According to r2SCAN+U, Li7Mn9Rh7O32 in Cm (remark: the magnetic order is undecided) has a total magnetic moment per atom of 0.49 μB/atom.
At the r2SCAN+DMFT at 600 K level, monoclinic NiAlO<sub>2</sub> in No. 11 (double counting: following, bands: r2scan, kelvin: 600) shows a fraction of states at the poorer edge of the gap from a single magnetic species in dynamical mean-field theory of 0.00 %.
According to r2SCAN+U, cubic Cu<sub>3</sub>Ru<sub>2</sub>Ta<sub>2</sub>O<sub>12</sub> in No. 201 has a K<sub>0</sub> of 233 GPa.
At the r2SCAN level, tetragonal MnScN<sub>2</sub> in No. 123 shows an E<sub>form</sub> of -1.34 eV atom⁻¹.
According to r2SCAN+rVV10, orthorhombic Sr<sub>3</sub>B<sub>14</sub>F<sub>6</sub> in No. 63 has a cell volume per atom of 10.9 Å³/atom.
According to r2SCAN+U, triclinic Au<sub>2</sub>RuO<sub>6</sub> in No. 2 has a cell volume per atom of 16.3 Å³/atom.
According to r2SCAN, rhombohedral NiPd<sub>6</sub>B in No. 148 (remark: the magnetic order is undecided) has a total magnetic moment per atom of 0.15 μB/atom.
At the r2SCAN level, InGa2Ge3 in P3m1 shows a total magnetic moment per atom of 0.00 μB/atom.
At the r2SCAN level, MgGa2C2 in P-6 shows an E<sub>form</sub> of -0.05 eV atom⁻¹.
According to r2SCAN, O3-NaCoO<sub>2</sub> in No. 166 has a crystal density of 5.10 g/cm³, a signed distance to the hull of all other phases (positive above) of -52 meV atom⁻¹ and a crystal binding energy relative to isolated atoms of 4.46 eV atom⁻¹.
According to r2SCAN+rVV10, tetragonal HfNi<sub>4</sub>As<sub>4</sub> in No. 139 (remark: the magnetic order is undecided) has a total magnetic moment per atom of 0.00 μB/atom.
At the r2SCAN level, tetragonal Sr<sub>2</sub>Gd<sub>2</sub>O<sub>5</sub> in No. 123 shows an E<sub>form</sub> of -3.13 eV atom⁻¹.